Simulation summary

copper palladium chloride (CuPd2Cl6) (space group C2/c, #15) by r²SCAN+U+rVV10 => occupation n_3d per Cu atom 9.4, normalized first moment of the occupied Cu 3d projected density of states about the VBM -3.65 eV, occupation n_4d per Pd atom 8.7, normalized first moment of the occupied Pd 4d projected density of states about the VBM -1.97 eV, occupation n_3p per Cl atom 5.4, normalized first moment of the occupied Cl 3p projected density of states about the VBM -3.10 eV
C16H13BBrNO2 (space group P2_1, #4) by r²SCAN+rVV10 => occupation n_2p per O atom 4.6, normalized first moment of the occupied O 2p projected density of states about the VBM -4.21 eV, occupation n_2p per N atom 3.6, normalized first moment of the occupied N 2p projected density of states about the VBM -2.93 eV, occupation n_4p per Br atom 5.0, normalized first moment of the occupied Br 4p projected density of states about the VBM -2.28 eV
La2MnRhSi4 (space group Amm2) by r2SCAN => occupation n_4d per Rh atom 8.4, occupied Rh 4d band center relative to the Fermi level -2.99 eV, occupation n_3p per Si atom 2.9, occupied Si 3p band center relative to the Fermi level -3.51 eV
Sr2La2MgRu3O12 (space group P1, #1) by r2SCAN => occupation n_5d per La atom 1.2, occupied La 5d band center relative to the Fermi level -4.66 eV, occupation n_4f per La atom 0.2, occupied La 4f band center relative to the Fermi level -3.55 eV, occupation n_4d per Ru atom 5.9, occupied Ru 4d band center relative to the Fermi level -4.13 eV
FeWO4 (space group Pbcn) by r²SCAN+U => occupation n_3d per Fe atom 6.1, normalized first moment of the occupied Fe 3d projected density of states about the VBM -3.24 eV, occupation n_5d per W atom 3.0, normalized first moment of the occupied W 5d projected density of states about the VBM -5.99 eV, occupation n_2p per O atom 4.9, normalized first moment of the occupied O 2p projected density of states about the VBM -4.40 eV
neodymium magnesium nickel hydride (NdMgNi4H7) (space group F-43m, #216) by r2SCAN => occupation n_5d per Nd atom 2.3, occupied Nd 5d band center relative to the Fermi level -3.85 eV, occupation n_3d per Ni atom 8.9, occupied Ni 3d band center relative to the Fermi level -2.18 eV, occupation n_1s per H atom 1.3, occupied H 1s band center relative to the Fermi level -7.04 eV
Y4InSnN2 (space group P-6m2) by r2SCAN => occupation n_4d per Y atom 1.8, occupied Y 4d band center relative to the Fermi level -2.41 eV, occupation n_5s per In atom 1.2, occupied In 5s band center relative to the Fermi level -4.94 eV, occupation n_5p per In atom 2.2, occupied In 5p band center relative to the Fermi level -1.60 eV
hafnium rhodium iridium boride (HfRh2IrB) (space group P4/mmm, #123) by r2SCAN => occupation n_2p per B atom 2.5, occupied B 2p band center relative to the Fermi level -5.75 eV
CeThN2Te (space group I4mm, #107) by r2SCAN => occupation n_5d per Ce atom 1.9, normalized first moment of the occupied Ce 5d projected density of states about the VBM -2.95 eV, occupation n_4f per Ce atom 1.0, normalized first moment of the occupied Ce 4f projected density of states about the VBM -1.40 eV, occupation n_6d per Th atom 2.0, normalized first moment of the occupied Th 6d projected density of states about the VBM -3.15 eV
strontium bismuth vanadium oxide (Sr2BiVO6) (space group Cmc2_1, #36) by r2SCAN => occupation n_2p per O atom 5.0, normalized first moment of the occupied O 2p projected density of states about the VBM -2.35 eV
Ce6PaO12 (space group R-3) by r²SCAN+U => occupation n_5d per Ce atom 1.2, occupied Ce 5d band center relative to the Fermi level -4.60 eV, occupation n_4f per Ce atom 1.0, occupied Ce 4f band center relative to the Fermi level -0.77 eV, occupation n_6d per Pa atom 1.6, occupied Pa 6d band center relative to the Fermi level -5.31 eV
strontium platinum telluride (SrPtTe) (space group P6_3/mmc, #194) by r²SCAN+rVV10 => occupation n_5d per Pt atom 9.3, occupied Pt 5d band center relative to the Fermi level -3.55 eV, occupation n_5s per Te atom 1.8, occupied Te 5s band center relative to the Fermi level -13.10 eV, occupation n_5p per Te atom 4.7, occupied Te 5p band center relative to the Fermi level -4.70 eV
C6H8KNO4 (space group C2/c) by r²SCAN+rVV10 => occupation n_2p per N atom 2.0, normalized first moment of the occupied N 2p projected density of states about the VBM -7.29 eV, occupation n_1s per H atom 0.7, normalized first moment of the occupied H 1s projected density of states about the VBM -5.12 eV
intermetallic Ni2PdZn3 (space group P4/mmm, #123) by r2SCAN => occupation n_3d per Ni atom 9.1, occupied Ni 3d band center relative to the Fermi level -1.84 eV, occupation n_4d per Pd atom 9.6, occupied Pd 4d band center relative to the Fermi level -3.31 eV, occupation n_3d per Zn atom 10, occupied Zn 3d band center relative to the Fermi level -7.46 eV
C16H16CuN4O8 (space group P-1, #2) by r²SCAN+rVV10 => occupation n_2p per N atom 3.6, normalized first moment of the occupied N 2p projected density of states about the VBM -6.39 eV, occupation n_1s per H atom 0.5, normalized first moment of the occupied H 1s projected density of states about the VBM -7.58 eV, occupation n_3d per Cu atom 9.2, normalized first moment of the occupied Cu 3d projected density of states about the VBM -2.82 eV
intermetallic YFe2Ga (space group Pmma, #51) by r2SCAN => occupation n_4d per Y atom 2.2, occupied Y 4d band center relative to the Fermi level -2.28 eV, occupation n_3d per Fe atom 6.8, occupied Fe 3d band center relative to the Fermi level -2.43 eV, occupation n_4s per Ga atom 1.3, occupied Ga 4s band center relative to the Fermi level -6.75 eV
rubidium manganese tin bromide (Rb2MnSnBr6) (space group Fm-3m, #225) by r²SCAN+U+rVV10 => occupation n_4p per Rb atom 6.0, normalized first moment of the occupied Rb 4p projected density of states about the VBM -10.88 eV, occupation n_3d per Mn atom 5.2, normalized first moment of the occupied Mn 3d projected density of states about the VBM -3.99 eV, occupation n_5s per Sn atom 1.9, normalized first moment of the occupied Sn 5s projected density of states about the VBM -5.20 eV
Ir2ZrAl (space group I4/mmm) by r2SCAN => occupation n_5d per Ir atom 8.0, occupied Ir 5d band center relative to the Fermi level -3.29 eV, occupation n_4d per Zr atom 3.0, occupied Zr 4d band center relative to the Fermi level -3.67 eV, occupation n_3p per Al atom 2.3, occupied Al 3p band center relative to the Fermi level -4.14 eV
La3NSe3 (space group Pnma, #62) by r²SCAN+rVV10 => occupation n_5d per La atom 1.7, normalized first moment of the occupied La 5d projected density of states about the VBM -2.29 eV, occupation n_4f per La atom 0.2, normalized first moment of the occupied La 4f projected density of states about the VBM -1.08 eV, occupation n_2p per N atom 3.9, normalized first moment of the occupied N 2p projected density of states about the VBM -1.07 eV
La6In2CO (space group Fm-3m, #225) by r2SCAN => occupation n_5d per La atom 1.9, occupied La 5d band center relative to the Fermi level -1.69 eV, occupation n_4f per La atom 0.2, occupied La 4f band center relative to the Fermi level -1.81 eV, occupation n_5s per In atom 1.2, occupied In 5s band center relative to the Fermi level -5.08 eV
thorium cobalt silicide (ThCo2Si2) (space group I4/mmm, #139) by r2SCAN => occupation n_3p per Si atom 2.9, occupied Si 3p band center relative to the Fermi level -3.39 eV
intermetallic Pd14CuGa (space group Amm2, #38) by r2SCAN => occupation n_4d per Pd atom 9.3, occupied Pd 4d band center relative to the Fermi level -2.57 eV, occupation n_3d per Cu atom 9.8, occupied Cu 3d band center relative to the Fermi level -2.08 eV, occupation n_4s per Ga atom 1.2, occupied Ga 4s band center relative to the Fermi level -7.02 eV
calcium niobium oxide (CaNb2O4) (space group Pbcm, #57) by r2SCAN => occupation n_4d per Nb atom 3.3, normalized first moment of the occupied Nb 4d projected density of states about the VBM -3.82 eV, occupation n_2p per O atom 5.0, normalized first moment of the occupied O 2p projected density of states about the VBM -5.64 eV
C12H13NO3RuSi (space group P-1) by r²SCAN+rVV10 => occupation n_3p per Si atom 1.6, normalized first moment of the occupied Si 3p projected density of states about the VBM -3.49 eV, occupation n_2p per C atom 2.9, normalized first moment of the occupied C 2p projected density of states about the VBM -4.99 eV, occupation n_2p per O atom 4.4, normalized first moment of the occupied O 2p projected density of states about the VBM -6.52 eV
intermetallic Ca3Pd8Zn (space group R3m, #160) by r2SCAN => occupation n_4d per Pd atom 9.5, occupied Pd 4d band center relative to the Fermi level -2.70 eV, occupation n_3d per Zn atom 10, occupied Zn 3d band center relative to the Fermi level -7.10 eV
thallium manganese indium fluoride (TlMnInF6) (space group P-31c, #163) by r²SCAN+U => occupation n_5s per In atom 0.4, normalized first moment of the occupied In 5s projected density of states about the VBM -6.51 eV, occupation n_5p per In atom 0.5, normalized first moment of the occupied In 5p projected density of states about the VBM -4.93 eV, occupation n_2p per F atom 5.6, normalized first moment of the occupied F 2p projected density of states about the VBM -4.05 eV
intermetallic LaPd4CuIn2 (space group R-3m, #166) by r2SCAN => occupation n_5d per La atom 1.9, occupied La 5d band center relative to the Fermi level -2.10 eV, occupation n_4f per La atom 0.2, occupied La 4f band center relative to the Fermi level -1.86 eV, occupation n_4d per Pd atom 9.4, occupied Pd 4d band center relative to the Fermi level -3.12 eV
Pd6In2H (space group Fm-3m) by r2SCAN => occupation n_1s per H atom 1.1, occupied H 1s band center relative to the Fermi level -6.59 eV
KCoFe(PO4)2 (space group P2_1/c, #14) by r²SCAN+U => occupation n_3p per P atom 1.0, normalized first moment of the occupied P 3p projected density of states about the VBM -5.68 eV, occupation n_2p per O atom 5.1, normalized first moment of the occupied O 2p projected density of states about the VBM -3.49 eV
radium cerium osmium oxide (Ra2CeOsO6) (space group Fm-3m, #225) by r2SCAN => occupation n_5d per Ce atom 1.6, occupied Ce 5d band center relative to the Fermi level -5.09 eV, occupation n_4f per Ce atom 1.0, occupied Ce 4f band center relative to the Fermi level -2.54 eV, occupation n_5d per Os atom 5.5, occupied Os 5d band center relative to the Fermi level -4.44 eV
silver magnesium indium selenide (Ag2MgInSe4) (space group I-4, #82) by r²SCAN+rVV10 => occupation n_4d per Ag atom 9.7, occupied Ag 4d band center relative to the Fermi level -3.30 eV, occupation n_5s per In atom 1.0, occupied In 5s band center relative to the Fermi level -6.13 eV, occupation n_5p per In atom 1.6, occupation n_4p per Se atom 4.8
YPtGe2 (space group Cmcm) by r2SCAN => occupation n_4d per Y atom 2.0, occupied Y 4d band center relative to the Fermi level -2.79 eV, occupation n_5d per Pt atom 8.9, occupied Pt 5d band center relative to the Fermi level -4.36 eV, occupation n_4s per Ge atom 1.4, occupied Ge 4s band center relative to the Fermi level -9.25 eV